Simulation summary

orthorhombic hafnium cobalt platinum germanide (Hf3Co2PtGe3) [Amm2, no. 38] by SevenNet-l3i5 (machine-learned potential) -> Debye characteristic temperature from elastic data 281.9 K
orthorhombic Ga6InAs3Sb4 [Imm2, no. 44], Va_Sb[0] defect (site 4 of 4), 28-atom supercell, referenced to the pure elements by PET-MAD-S 1.6 (machine-learned potential) -> defect formation enthalpy ΔH_f 3.14 eV
Heusler AlCo2Nb [Fm-3m, no. 225], Zr_Nb defect, on 1 of 8 sublattice sites by DFT-r2SCAN -> density of states within about 0.4 eV of the Fermi energy 0.295 states/eV per atom, near-E_F spin polarization 84.64 %, total spin moment per cell 15 Bohr magnetons, largest single-site spin moment (m_max) 1.165 Bohr magnetons
(110) cubic intermetallic CaLaInGa surface [F-43m, no. 216], 8.0 Å slab by DFT-r2SCAN -> density of states within about 0.2 eV of the Fermi energy 0.670 states/eV per atom
tetragonal TiTe (titanium monotelluride) [P4/nmm, no. 129] by r²SCAN+D3(BJ) -> formation energy from the elements -0.79 eV per atom
RhNi4Cu4 [I4/mmm], (001) surface, 7.0 Å film by DFT-r2SCAN -> density of states within about 0.2 eV of the Fermi energy 1.007 states/eV per atom, largest single-site spin moment (m_max) 0.755 Bohr magnetons
monoclinic zirconium tantalum carbide (ZrTaC) [C2/m, no. 12] by DFT-PBEsol -> formation energy from the elements -0.62 eV per atom
trigonal Bi3ScSb2Te9 [P3m1, no. 156], Sn_Bi defect (site 3 of 3), on 1 of 9 sublattice sites by PET-OMAD-S+D3(BJ) (machine-learned potential) -> ΔE_sub -0.27 eV
triclinic intermetallic Mg2Au9 [P-1, no. 2] by DFT-PBEsol -> density of states within about 0.4 eV of the Fermi energy 0.272 states/eV per atom
triclinic SnGeSe4 [P1, no. 1], Te_Se defect (site 3 of 4), on 1 of 24 sublattice sites by DFT-r2SCAN -> unit-cell edge length a 6.593 angstrom, unit-cell edge length b 6.572 angstrom, unit cell dimension c 8.648 angstrom, average nearest-neighbor distance at the 2-coordinate dopant site 2.654 angstrom, volume change per atom 1.350 %
trigonal HgB2C8N8 [P-3m1, no. 164] by HSE12+SOC (remark: doubtful) -> harmonic mean of the directional hole effective masses 3.022 m0
zinc aluminate spinel [Fd-3m, no. 227], Ru_Zn defect, on 1 of 4 sublattice sites by r²SCAN+rVV10 (remark: doubtful: it includes the strain energy of another functional's geometry) -> ΔE_sub 5.20 eV
orthorhombic gallium aluminum arsenide (GaAl2As3) [Pmn21, no. 31], (100) face, 6.0 Å slab by DFT-PBEsol -> E_vac − E_VBM 5.27 eV
tetragonal intermetallic VFe4Al3 [P4/mmm, no. 123], In_Al defect (site 2 of 2), on 1 of 12 sublattice sites by DFT-r2SCAN (remark: doubtful) -> total spin moment per cell 11.27 Bohr magnetons
hexagonal zirconium gold nitride (Zr4AuN3) [P63/mmc, no. 194], Va_Au[0] defect, 48-atom supercell, referenced to the pure elements by DFT-PBEsol -> defect formation enthalpy ΔH_f 2.00 eV
rhombohedral intermetallic MoAl5 [R-3c, no. 167], Mg_Mo defect, on 1 of 8 sublattice sites by DFT-HSE06 -> ΔE_sub 2.89 eV
cubic intermetallic ScZrCoZn [F-43m, no. 216], Hf_Sc defect, on 1 of 8 sublattice sites by DFT-r2SCAN (remark: doubtful: the cells may be in different spin or electronic states, so their differences needn't come from the stated change) -> average nearest-neighbor distance at the 8-coordinate dopant site 2.802 angstrom
orthorhombic intermetallic Ni5Al3 [Cmmm, no. 65], As_Al defect (next to 4 Al and 8 Ni), on 1 of 12 sublattice sites by DFT-HSE06 (remark: doubtful: it includes the strain energy of another functional's geometry) -> ΔE_sub 0.96 eV
Mg5ZnO6 [R32], neutral Mg-on-Zn antisite, 48-atom cell by mBJ -> computed largest energy gap near the Fermi level 4.919 eV, computed ε(lowest unoccupied) − ε(highest occupied) 4.919 eV
rhombohedral Ca3V2O8 (calcium orthovanadate) [R-3m, no. 166] by MN12-SX -> median energy of optical excitations 9.437 eV
monoclinic Bi2ScSbSe6 [Cm, no. 8], isolated sheet, 2 monolayers by r²SCAN-L -> computed minimum direct energy gap 1.053 eV
tetragonal intermetallic Hf2MnRh [P4/mmm, no. 123], Rh_Mn[0] defect, 32-atom supercell, referenced to the pure elements by DFT-r2SCAN -> defect formation enthalpy ΔH_f -1.30 eV
cubic sodium barium nitride (Na16Ba6N) [Im-3m, no. 229], Va_Na[0] defect (6-fold site), 46 atoms/cell by DFT-r2SCAN -> average outward relaxation of the first-neighbor shell around the defect -0.157 angstrom, maximum host-atom displacement 0.165 angstrom
(110) tetragonal intermetallic RhPdZnGa surface [P4mm, no. 99], 10.7 Å slab by HSE12 -> computed VBM–CBM gap 0.00 eV